Simulation summary

Task: estimate the r2SCAN result for La6SbAs3Se2 in C2 (on the lattice of Y6SbAs3Se2).
Answer: lowest optical phonon at the zone centre (negative if imaginary) 78.33 cm⁻¹

Q: What does SevenNet-0 (machine-learned potential) give for hexagonal KLiS in #187?
A: The lowest optical phonon at the zone centre (negative if imaginary) is 99.96 cm⁻¹.

Q: What does r2SCAN give for rhombohedral Ba3Lu4O9 in #146 (+1.5% shear deformation between [1-100] and [0001])?
A: The lowest optical phonon at the zone centre (negative if imaginary) is 34.10 cm⁻¹, the mean electronic relative permittivity is 4.011 and the long-wavelength refractive index (mean over directions) is 2.003.

Task: estimate the HSE06 result for tetragonal KO2Rb5Te in #123.
Answer: lowest optical phonon at the zone centre (negative if imaginary) 42.13 cm⁻¹

Q: What does PBEsol give for monoclinic AuIn in #12?
A: The lowest optical phonon at the zone centre (negative if imaginary) is 102.7 cm⁻¹.

Q: What does r2SCAN give for orthorhombic Al5AsPSb3 in #44 (at p = 1 GPa)?
A: The lowest optical phonon at the zone centre (negative if imaginary) is 57.47 cm⁻¹.

Q: What does PBEsol give for Ce2TeH4 in R-3m?
A: The lowest optical phonon at the zone centre (negative if imaginary) is 82.19 cm⁻¹.

Task: estimate the PET-OMAD-S+D3(BJ) (machine-learned potential) result for monoclinic Br5Ca2CdI in #8 (+2.4% axial strain along [010] at fixed cross-section).
Answer: lowest optical phonon at the zone centre (negative if imaginary) 28.87 cm⁻¹

Task: estimate the PET-OMAD-S (machine-learned potential) result for orthorhombic O4WY in #65 ((001) plane strained biaxially by -1%).
Answer: lowest optical phonon at the zone centre (negative if imaginary) 46.14 cm⁻¹

Task: estimate the PET-OMAD-S (machine-learned potential) result for TiVSi2 in P2/m.
Answer: lowest optical phonon at the zone centre (negative if imaginary) 94.67 cm⁻¹

Q: What does PBEsol give for orthorhombic O4SiSn in #65?
A: The lowest optical phonon at the zone centre (negative if imaginary) is 135.0 cm⁻¹, the mean lattice thermal conductivity at 300 K is 30.48 W/(m K) and the mean lattice thermal conductivity at 300 K with a single isotope of each element is 31.73 W/(m K).

Task: estimate the r2SCAN result for B1 indium monoselenide (uniaxial strain ε = +1% along [001]).
Answer: lowest optical phonon at the zone centre (negative if imaginary) 76.20 cm⁻¹

Q: What does MACE-MPA-0 (machine-learned potential) give for orthorhombic Al2Ca2Se5 in #46?
A: The lowest optical phonon at the zone centre (negative if imaginary) is 21.64 cm⁻¹.

Q: What does SOGGA give for TiZn2Si in P4/mmm (-1% biaxial strain in the (001) plane)?
A: The lowest optical phonon at the zone centre (negative if imaginary) is 164.7 cm⁻¹.

Q: What does rVV10 give for PdSeO3 in P21/m (-0.8% biaxial strain in the (001) plane)?
A: The lowest optical phonon at the zone centre (negative if imaginary) is 97.05 cm⁻¹.

Q: What does PBEsol give for monoclinic Al3Ga3InP4Sb3 in #8 ((001) plane strained biaxially by +1.5%)?
A: The lowest optical phonon at the zone centre (negative if imaginary) is 32.98 cm⁻¹.

Task: estimate the MACE-MPA-0 (machine-learned potential) result for orthorhombic AlCu2Sn3 in #42 (-3.6% axial strain along [010] at fixed cross-section).
Answer: lowest optical phonon at the zone centre (negative if imaginary) 58.57 cm⁻¹

Task: estimate the r2SCAN+rVV10 result for rhombohedral Hf3SeTe5 in #146.
Answer: lowest optical phonon at the zone centre (negative if imaginary) 57.89 cm⁻¹

Task: estimate the optB88-vdW result for ZrCr2Mn in F-43m.
Answer: lowest optical phonon at the zone centre (negative if imaginary) 227.6 cm⁻¹

Task: estimate the HSE06 result for Y2ScGaN4 in Pmmm.
Answer: lowest optical phonon at the zone centre (negative if imaginary) -225.9 cm⁻¹

Q: What does HSE06 give for tetragonal COTi2 in #141?
A: The lowest optical phonon at the zone centre (negative if imaginary) is 237.2 cm⁻¹.

Task: estimate the r2SCAN result for TiBiTe2 in P-6m2.
Answer: lowest optical phonon at the zone centre (negative if imaginary) 34.68 cm⁻¹

Task: estimate the r2SCAN+D3(BJ) result for monoclinic P2Se in #11.
Answer: lowest optical phonon at the zone centre (negative if imaginary) 81.12 cm⁻¹

Q: What does PET-OMAD-S (machine-learned potential) give for In3GaAlN5 in R3m?
A: The lowest optical phonon at the zone centre (negative if imaginary) is 55.82 cm⁻¹, the mean lattice thermal conductivity at 300 K is 45.54 W/(m K), the lattice thermal conductivity across the c axis at 300 K is 55.88 W/(m K) and the mean lattice thermal conductivity at 300 K with a single isotope of each element is 46.61 W/(m K).